First-principles data

formula  system  method  remark  result
unsupported 6-cation-layer HfO2 (-111) slab cleaved from the monoclinic P21/c phase  bare, doped with 1 La for Hf and 1 F for O per 44 Å² cell, dopants in the second cation layer  r2SCAN+rVV10  not checked against measurements  solution energy (taking up hexagonal La2O3 and HF and giving off monoclinic HfO2 and H2O) 0.183 eV per La; ΔE_vac(doped) − ΔE_vac(undoped) with ΔE_vac taken as dopant-side face minus far face 0.48 eV
freestanding (100)-oriented Hf0.5Zr0.5O2 thin film 6 cation layers thick, cut from the ferroelectric orthorhombic Pca2_1 phase  polar axis c, Hf and Zr in alternate planes, 1×2 cell, bare, doped with 2 La for Hf and 1 O vacancy per 51 Å² cell, dopants in the outermost cation layer at the face with the lower vacuum level before doping  PBEsol on r2SCAN+rVV10 geometries  not checked against measurements; the doped film is only metastable  La doping energy ΔE with uptake of La2O3 (hexagonal) and release of HfO2 (monoclinic) -0.473 eV per La; change in vacuum level difference upon doping (initially higher-E_vac face minus initially lower-E_vac face) 1.83 eV
unsupported 6-cation-layer ZrO2 (-111) slab cleaved from the monoclinic P21/c phase  clean surfaces, 2 La substituting for Zr and 1 O vacancy per 44 Å² cell, dopants in the subsurface (second) cation layer  PBEsol on r2SCAN+rVV10 geometries  not checked against measurements  La doping energy ΔE with uptake of La2O3 (hexagonal) and release of ZrO2 (monoclinic) 0.558 eV per La; ΔE_vac(doped) − ΔE_vac(undoped) with ΔE_vac taken as dopant-side face minus far face -0.66 eV